{"formula": "WSe₂", "sg": "P6̄m2", "xc": "r²SCAN and r²SCAN+rVV10", "remark": "signs depend on the cell's orientation", "Pockels coefficient r22 [pm/V]": 0.46}
{"formula": "Ba2HfTiO6", "sg": "P4mm", "xc": "r2SCAN", "remark": "signs depend on the cell's orientation", "Pockels coefficient r51 [pm/V]": 10.6, "Pockels coefficient r33 [pm/V]": 4.40, "Pockels coefficient r13 [pm/V]": 3.35}
{"formula": "BaCaMgSb₂", "sg": "Cmc2₁", "xc": "r²SCAN and r²SCAN+rVV10", "remark": "signs depend on the cell's orientation", "Pockels coefficient r33 [pm/V]": 3.23, "Pockels coefficient r51 [pm/V]": 0.71, "Pockels coefficient r13 [pm/V]": 0.33, "Pockels coefficient r42 [pm/V]": -0.12, "Pockels coefficient r23 [pm/V]": -0.07}
{"formula": "SeS₂", "sg": "C2", "xc": "r²SCAN and r²SCAN+rVV10", "remark": "signs depend on the cell's orientation", "Pockels coefficient r22 [pm/V]": -0.93, "Pockels coefficient r61 [pm/V]": -0.48}
{"formula": "Sr₄SnS₅", "sg": "I4", "xc": "r²SCAN and r²SCAN+rVV10", "remark": "signs depend on the cell's orientation", "Pockels coefficient r33 [pm/V]": -11.1, "Pockels coefficient r51 [pm/V]": -2.18, "Pockels coefficient r13 [pm/V]": -0.98, "Pockels coefficient r41 [pm/V]": 0.43}
{"formula": "ZnO", "sg": "P3m1", "xc": "r2SCAN", "remark": "signs depend on the cell's orientation", "Pockels coefficient r33 [pm/V]": 4.19, "Pockels coefficient r13 [pm/V]": -2.15, "Pockels coefficient r51 [pm/V]": -1.90, "Pockels coefficient r22 [pm/V]": -0.01}
{"formula": "Zn₃TeS₂", "sg": "Cc", "xc": "r2SCAN", "remark": "signs depend on the cell's orientation", "Pockels coefficient r33 [pm/V]": 2.68, "Pockels coefficient r11 [pm/V]": -1.79, "Pockels coefficient r62 [pm/V]": 1.78, "Pockels coefficient r21 [pm/V]": 1.77, "Pockels coefficient r42 [pm/V]": -1.34, "Pockels coefficient r51 [pm/V]": -1.26}
{"formula": "Ba₂MoO₅", "sg": "P1", "xc": "r2SCAN", "remark": "signs depend on the cell's orientation", "Pockels coefficient r62 [pm/V]": -0.90, "Pockels coefficient r53 [pm/V]": -0.75, "Pockels coefficient r21 [pm/V]": 0.21, "Pockels coefficient r11 [pm/V]": 0.14, "Pockels coefficient r41 [pm/V]": -0.10, "Pockels coefficient r52 [pm/V]": 0.07}
{"formula": "LaTiNbO6", "sg": "C2", "xc": "r2SCAN", "remark": "signs depend on the cell's orientation", "Pockels coefficient r12 [pm/V]": -1.09, "Pockels coefficient r52 [pm/V]": 0.88, "Pockels coefficient r43 [pm/V]": -0.72, "Pockels coefficient r41 [pm/V]": 0.71, "Pockels coefficient r22 [pm/V]": -0.55, "Pockels coefficient r63 [pm/V]": 0.26}
{"formula": "KBPO₄F", "sg": "Cc", "xc": "r2SCAN", "remark": "signs depend on the cell's orientation", "Pockels coefficient r33 [pm/V]": -0.29, "Pockels coefficient r51 [pm/V]": 0.21, "Pockels coefficient r23 [pm/V]": 0.19, "Pockels coefficient r13 [pm/V]": -0.14}
{"formula": "ZnBeS2", "sg": "Pna21", "xc": "r2SCAN", "remark": "signs depend on the cell's orientation", "Pockels coefficient r33 [pm/V]": 0.87, "Pockels coefficient r23 [pm/V]": -0.50, "Pockels coefficient r42 [pm/V]": -0.44, "Pockels coefficient r51 [pm/V]": -0.39, "Pockels coefficient r13 [pm/V]": -0.29}
{"formula": "Ca₂LaTaN₄", "sg": "Pmn2₁", "xc": "r2SCAN", "remark": "signs depend on the cell's orientation", "Pockels coefficient r33 [pm/V]": -4.88, "Pockels coefficient r23 [pm/V]": 2.49, "Pockels coefficient r13 [pm/V]": 2.14, "Pockels coefficient r42 [pm/V]": 1.13, "Pockels coefficient r51 [pm/V]": 0.94}
{"formula": "SrAl₂(PO₄)₂F₂", "sg": "P2₁2₁2₁", "xc": "r2SCAN", "remark": "signs depend on the cell's orientation", "Pockels coefficient r63 [pm/V]": 0.39, "Pockels coefficient r41 [pm/V]": -0.34, "Pockels coefficient r52 [pm/V]": 0.16}
{"formula": "ZnInAlS4", "sg": "I-4", "xc": "r2SCAN", "remark": "signs depend on the cell's orientation", "Pockels coefficient r41 [pm/V]": -2.82, "Pockels coefficient r63 [pm/V]": -2.34, "Pockels coefficient r51 [pm/V]": -0.47, "Pockels coefficient r13 [pm/V]": -0.43}
{"formula": "Sr₂Ca₂SbAsO", "sg": "I4mm", "xc": "r²SCAN and r²SCAN+rVV10", "remark": "signs depend on the cell's orientation", "Pockels coefficient r13 [pm/V]": 2.21, "Pockels coefficient r33 [pm/V]": -0.19, "Pockels coefficient r51 [pm/V]": 0.06}
{"formula": "CaSiN₂", "sg": "I4̄2d", "xc": "r2SCAN", "remark": "signs depend on the cell's orientation", "Pockels coefficient r63 [pm/V]": -3.13, "Pockels coefficient r41 [pm/V]": -1.69}
{"formula": "1T-SnSeS", "xc": "r²SCAN and r²SCAN+rVV10", "remark": "signs depend on the cell's orientation", "Pockels coefficient r22 [pm/V]": 1.21, "Pockels coefficient r33 [pm/V]": 0.94, "Pockels coefficient r51 [pm/V]": 0.72, "Pockels coefficient r13 [pm/V]": 0.45}
{"formula": "MgInGaSe₄", "sg": "I4̄", "xc": "r²SCAN and r²SCAN+rVV10", "remark": "signs depend on the cell's orientation", "Pockels coefficient r41 [pm/V]": 3.62, "Pockels coefficient r63 [pm/V]": 3.04, "Pockels coefficient r13 [pm/V]": 0.25, "Pockels coefficient r51 [pm/V]": -0.03}
{"formula": "SrTaO₂N", "sg": "Cc", "xc": "r2SCAN", "remark": "signs depend on the cell's orientation", "Pockels coefficient r23 [pm/V]": 16.3, "Pockels coefficient r42 [pm/V]": 15.9, "Pockels coefficient r62 [pm/V]": -12.7, "Pockels coefficient r53 [pm/V]": -12.3}
{"formula": "Cs2Ba2(CO3)3", "sg": "I213", "xc": "r2SCAN", "remark": "signs depend on the cell's orientation", "Pockels coefficient r41 [pm/V]": -0.22}
{"formula": "AgTaP₂O₆(P₂O₇)", "sg": "P2₁2₁2₁", "xc": "r2SCAN", "remark": "signs depend on the cell's orientation", "Pockels coefficient r52 [pm/V]": 1.21, "Pockels coefficient r63 [pm/V]": -1.03, "Pockels coefficient r41 [pm/V]": 0.48}
{"formula": "GaPOS₃", "sg": "P1", "xc": "r2SCAN", "remark": "signs depend on the cell's orientation", "Pockels coefficient r12 [pm/V]": 1.42, "Pockels coefficient r13 [pm/V]": -1.40, "Pockels coefficient r11 [pm/V]": 1.39, "Pockels coefficient r31 [pm/V]": 1.24, "Pockels coefficient r43 [pm/V]": -1.22, "Pockels coefficient r53 [pm/V]": 1.17}
{"formula": "GaAl₄Sb₅", "sg": "Imm2", "xc": "r²SCAN and r²SCAN+rVV10", "remark": "signs depend on the cell's orientation", "Pockels coefficient r13 [pm/V]": -2.47, "Pockels coefficient r51 [pm/V]": -2.43, "Pockels coefficient r42 [pm/V]": 2.31, "Pockels coefficient r23 [pm/V]": 2.30, "Pockels coefficient r33 [pm/V]": -0.12}
{"formula": "MgCdTe2", "sg": "Pmn21", "xc": "r²SCAN and r²SCAN+rVV10", "remark": "signs depend on the cell's orientation", "Pockels coefficient r33 [pm/V]": -4.06, "Pockels coefficient r13 [pm/V]": 1.97, "Pockels coefficient r51 [pm/V]": 1.86, "Pockels coefficient r23 [pm/V]": 1.69, "Pockels coefficient r42 [pm/V]": 1.62}